r²SCAN run on Bi2ZrO5 (Cmc21), on the lattice of Bi2TiO5 finished: lowest optical-branch frequency at the BZ center (negative for an imaginary mode) = 70.55 cm^-1
r²SCAN run on Zn₂LaAs₂ (P-3m1) finished: average DOS within approximately ±0.2 eV of the Fermi level = 0.354 states/eV per atom, free-carrier plasma energy averaged over all directions = 3.934 eV, in-plane Drude plasma frequency = 4.715 eV, unscreened plasma frequency along c = 1.400 eV, (ρλ)_avg over directions = 19.95 10⁻¹⁶ Ω m², in-plane ρ_0 × λ (⊥ c) = 14.07 10⁻¹⁶ Ω m²